Simulation summary

* SiO₂ (amorphous, surface OH: 4.1 nm⁻²), band of the symmetric C-H stretch of CH2 bonded to two C (mixed with the symmetric C-H stretch of CH3 bonded to C; one mode per cell) at the reacting site after the step O-H* + O-Si(nPr)Cl2* → (O)2Si(nPr)Cl* + HCl (earlier: Si(nPr)Cl3 binds at O-H and loses Cl as HCl), 1.5 nm² per periodic cell: rev-vdW-DF2 (remark: one small patch, and a learned potential made the glass; the product may have lower forms) average length of the stretching bonds 1.104 angstrom
* SiH₃SiH₂SiH₂ on the Co/Si-terminated (100) surface of CoSi at an initial CO coverage of 3.4 nm⁻², slab cell with a surface area of 1.17 nm²: rev-vdW-DF2 (remark: an adsorbate has partly split) minimum adsorbate–surface Si–Co distance 2.25 angstrom, nearest-neighbor distance from adsorbate Si to surface Si 2.45 angstrom, minimum adsorbate–surface H–Co distance 1.53 angstrom, max. Si-H bond length (adsorbate) 1.77 angstrom, longest Si–Si bond in the adsorbed species 2.82 angstrom
* fluorinated α-Al₂O₃(0001) slab with a terminal F density of 5.1 nm⁻² and a bridging F density of 5.1 nm⁻², etch step *AlF2 + *O + HF(g) + H2O(g) → *AlF2-F + *O-H + H2O(g) (HF splitting its H-F bond over AlF2 and O, with H2O as the proton's relay), A_cell = 1.37 nm²: r2SCAN+rVV10 vacuum-referenced highest occupied eigenvalue of the slab prior to the step -10.29 eV, LUMO level of the slab before the etch step (E_vac = 0) -3.76 eV
* gas-phase formation of TaH₄F and AlH₂F from TaH₃F₂ and AlH₃ via ligand exchange: collision-limit rate theory on PBE0-D3(BJ)//ωB97X-D3(BJ) (remark: not checked against measurements; no saddle was found, and the real rate may be far lower; the pair may be trapped as a complex) upper bound on log10(k∞/cm³ molecule⁻¹ s⁻¹) at 100 °C -14.7, upper bound on log10(k∞/cm³ molecule⁻¹ s⁻¹) at 200 °C -13.3, upper bound on log10(k∞/cm³ molecule⁻¹ s⁻¹) at 300 °C -12.3, upper bound on log10(k∞/cm³ molecule⁻¹ s⁻¹) at 400 °C -11.6
* thermal ALD of NiAl on Al-terminated NiAl(100) from Ni(dmap)2, then Al(N(CH3)2)3, then H2, doses: 10 Pa for 2 s then 100 Pa for 10 s then 100 Pa for 10 s, with 5 s purges, dmap: 1-dimethylamino-2-propoxide: a mean-field microkinetic model on optB88-vdW//rev-vdW-DF2 (worse than guessing on published processes) (remark: this model missed its lab check; growth from the precursor alone may be false; the precursor already loosens a ligand as it lands; the model has no sink for the precursor's carbon, so any that stays limits growth; saturation is unsure, as dense layers rebuild the surface; unlimited, CVD-like growth from an endless supply of gas, off the film's composition, with solid C favoured) net Al GPC at 300 °C 23 atoms/nm², net Ni GPC at 300 °C 72000 atoms/nm²
* the aqueous oxidation of the Si-Sn bond of SiH3-SnH3 (a cluster model of SiGeSn) by peracetic acid, 3 further explicit waters, etchant at 1 mol/L, multistep oxidation: ωB97M-V/SMD//B3LYP-D4 (remark: this method missed its lab check; no saddle was found, so a constrained structure stands in for it) relative Gibbs energy of TS1 (Si-O formation, 25 °C, separated reactants taken as zero) 96.5 kJ mol⁻¹
* Ta2AlC in P63/mmc, Mn migration by the vacancy mechanism, on Al's site, paired with a vacancy of Al: PBEsol on r2SCAN geometries (remark: the same calculation in r2SCAN missed its lab check; diffusion in real samples may be far faster) Ea for diffusion, equilibrium cv, vs. bulk Al 3.97 eV
* gaseous SiMe(SH), name: methyl(sulfanyl)silicon: binary-encounter-Bethe (BEB) theory on Hartree-Fock orbitals with an ωB97M-V threshold (remark: this method missed its lab check) maximum total EI cross section 10.7 Å²
* CHCHCCHO* dissociation to CHCHCCH* + O* at the (100) surface of iridium: harmonic transition-state theory on optB88-vdW//rev-vdW-DF2 (remark: the same calculation in rev-vdW-DF2 missed its lab check on barriers; the barrier may be too low, as DFT didn't follow the whole path) log10(k1/s⁻¹), forward step, T = 200 °C 2.3, log10(k1/s⁻¹), forward step, T = 300 °C 4.2, log10(k1/s⁻¹), forward step, T = 400 °C 5.6, base-10 logarithm of the per-site reverse rate constant in s⁻¹ at 300 °C and unit coverages 3.5
* fivefold site on the (100) surface of ScF₃, ligand transfer F* + AlCl(CH3)2 → Cl* + AlF(CH3)2, which hands Cl to a top Sc atom (originally bonded to 5 F; already with 1 Cl in place of as many F), 1.62 nm² slab cell: r2SCAN+rVV10 (remark: not checked against measurements) reactant adsorption energy before reaction (negative means binding) -2.24 eV
* Si–H- and NH-bearing β-Si₃N₄(0001) (6.0 and 6.0 per nm² respectively), one impact of a neutral 50 eV Ar atom, normal incidence, impact parameter 0.10 Å to H (0.6 Å above the top) and 0.53 Å to N (0.2 Å below the top), slab at 0 K: r2SCAN molecular dynamics (remark: one trajectory, not a mean) maximum E_recoil over all H atoms of the slab 5.84 eV
* gaseous OMCTS, name: octamethylcyclotetrasiloxane: binary-encounter-Bethe (BEB) theory on G0W0 levels//ωB97X-D3(BJ) (remark: not checked against measurements) k_ion (Maxwellian electrons, kBT = 2 eV) 6.7e-16 m³/s, k_ion (Maxwellian electrons, kBT = 3 eV) 6.6e-15 m³/s, k_ion (Maxwellian electrons, kBT = 5 eV) 5e-14 m³/s, k_ion (Maxwellian electrons, kBT = 10 eV) 2.8e-13 m³/s
* amorphous mixed oxide of indium, gallium and zinc in the atomic proportions 10:1:1, In atom (bonded to 6 O; 3.50 Å from the defect) at an O vacancy holding two H (charge +2; as one H on metal and a hydroxyl; the missing O was bonded to 2 Ga and 1 Zn; nearest metals Ga at 1.8 Å, Zn at 1.9 Å, Ga at 2.8 Å, Ga at 3.2 Å and In at 3.5 Å): HSE06 on r2SCAN geometries (remark: such values missed their lab check, which had only other elements; a learned potential made the glass) ¹¹⁵In NQCC (C_Q) 271 MHz
* H₂O on PF₃/Ru(0001) at a precoverage of 2.9 PF₃/nm², slab cell with a surface area of 1.02 nm²: optB88-vdW//rev-vdW-DF2 (remark: the same calculation in rev-vdW-DF2 missed its lab check on clean surfaces) E_ads (negative if bound) -0.76 eV, weakening of adsorption relative to the clean surface (positive if weaker) -0.15 eV
* CuAu-type In₀.₅Ga₀.₅As, vacancy–S defect pair (V_{As}–S_{As}), In and Ga in alternate (001) planes (the real alloy is mostly random), charge 0, atom: In with 1 Ga at 2.71 Å, 2 As at 2.79 to 2.80 Å and 1 In at 2.92 Å, part of the defect: HSE06 ΔSCF on r2SCAN geometries (remark: such values missed their lab check, which had only other elements; one k-point can split like atoms by about 0.3 eV) In 3d core-electron binding energy shift (ΔCEBE) relative to the pristine lattice -0.20 eV
* C_Si defect near the SiO₂/4H-SiC interface, polar-face model 3, Si-face (0001) 4H-SiC/SiO₂ interface 1, 0.8 Å into the 4H-SiC, 3C+1O coordination: HSE06 (remark: one site in one model; one charge is only metastable; this method missed its lab check; includes rebonding) vertical +1 → 0 trap level referenced to the VBM of 4H-SiC 1.47 eV, reorganisation energy released in charge state 0 after vertical charge transition from +1 1.56 eV, mass-weighted displacement ΔQ between charge states +1 and 0 5.4 amu^½ Å
* zincblende GaAs in F4̄3m, no. 216, Te–Ga defect pair (Te_{As}–Ga_{As}), charge 0, spin 1/2, about Cs symmetry, nucleus: Ga with 1 Ga at 2.39 Å, 2 As at 2.44 Å and 1 Te at 2.77 Å, 2.39 Å from the atom with the most spin: r2SCAN on HSE06 geometries Voronoi spin population of the atom 0.041 electrons
* tetragonal ZrSiO₄ in I4₁/amd, no. 141, vacancy–F defect pair (V_{O}–F_{O}), charge 0, spin 1/2, about Cs symmetry, nucleus: Si with 2 O at 1.68 Å, with the most spin: r2SCAN on HSE06 geometries (remark: this charge is never the stable one; the isotropic part lacks core polarization) A_iso(²⁹Si) -35.2 MHz, anisotropic ²⁹Si hyperfine constant b (A∥ = a + 2b) -48.4 MHz
* the aqueous cleavage of the Si-H bond of Si-H on the dimer of a nine-atom cage cut from Si(100) and capped with H (a cluster model of silicon) by F⁻ with NH4⁺, 3 further explicit waters, etchant at 1 mol/L, its parts already together, associative path: PBE0-D3(BJ)/SMD//B3LYP-D4 (remark: this method missed its lab check) G_rel of the reactant complex (RC) at 25 °C, with the infinitely separated reactants set to zero 25.6 kJ mol⁻¹, relative Gibbs energy of TS1 (Si-F formation, 25 °C, separated reactants taken as zero) 71.9 kJ mol⁻¹, ΔG(INT) vs. separated reactants (adduct, 25 °C) 62.7 kJ mol⁻¹, Gibbs free energy of TS2 (Si–H bond cleavage with H transfer) relative to the separated reactants at 25 °C 115.8 kJ mol⁻¹, Gibbs free energy change from the separated reactants to the product complex at 25 °C 5.2 kJ mol⁻¹
* elementary step (CH₃)₃CNH₂* → CH₃C(CH₂)(CH₃)NH₂* + H* on (CH₃)₃CN-covered Mo(110) with 2.9 preadsorbed (CH₃)₃CN per nm², slab cell with a surface area of 1.75 nm²: rev-vdW-DF2 (remark: this method missed its lab check on clean surfaces' barriers; the clean surface's cell may differ in width) transition-state destabilisation relative to the clean surface, both energies referenced to the gas (positive = less stable) 1.08 eV
* Si(110) with adsorbed H covering the rest of the surface, band of the Si-H stretch of SiH bonded to three Si (4 modes per cell) beside the reacting site before the step GaCl3(g) → GaCl2* + Cl* (at two bonded surface atoms (bare Si and bare Si)), 1.3 nm² per periodic cell: rev-vdW-DF2 (remark: not checked against measurements) infrared band strength per cell for out-of-plane polarisation 37 km/mol
* Zn on Hf's site near the interface of amorphous HfO2 on amorphous In3GaZn2O8, 0.9 Å into the amorphous HfO2 from interface 2, at a site bonded to 8 O: HISS (remark: one site in one model; shallow levels aren't counted; includes a wider rearrangement of the stack) stable charge state q at EF = EV (amorphous In₃GaZn₂O₈) 2 e, equilibrium charge state at EF = EC in a-In₃GaZn₂O₈ -2 e
* Zn atom dissolved interstitially in amorphous HfO₂, EF = Eg/2 above the VBM: DD-PBE0 on r2SCAN geometries (remark: not checked against measurements; a learned potential made the glass) equilibrium charge state 2 e
* amorphous GaZnO_x (Ga/Zn = 2/1), O atom (neighbours Ga at 1.87 Å (which has 4 O), Ga at 1.89 Å (4 O), Ga at 2.15 Å (5 O)), quenched, defect-free, sample ID 5, 1 eV broadening applied, energy calibrant: measured ZnO peak: r2SCAN with half a core hole (remark: such values missed their lab check; a learned potential made the glass) photon energy at which the O K-edge absorption cross section first reaches 0.25 Mb 532.72 eV, O K-edge XAS intensity-weighted average energy (IWAE, 528–548 eV) 538.91 eV, O K-edge XANES peak energy (peak 1 of 3) 534.6 eV, O K-edge absorption peak energy (2nd of 3 peaks) 537.9 eV, energy position of peak 3 of 3 in the O K-edge absorption spectrum 540.7 eV